A Zn atom (neighbours O at 1.79, 1.84 and 2.07 Å; nearest metal In at 2.94 Å; 2.11 Å from the defect) at an O vacancy (charge +2; the missing O was bonded to 1 In, 1 Ga and 1 Zn; nearest metals Zn at 2.1 Å, In at 2.5 Å, Ga at 3.0 Å, Ga at 3.1 Å and Ga at 3.5 Å) in non-crystalline InGaZnO4 formed by cooling at 270 kelvin per picosecond was studied in LAK on r2SCAN geometries (remark: such values missed their lab check; a learned potential made the glass; the sign means little, as η is near 1), where its quadrupole coupling C_Q of ⁶⁷Zn equals -50.3 MHz and its field-gradient asymmetry η equals 0.97.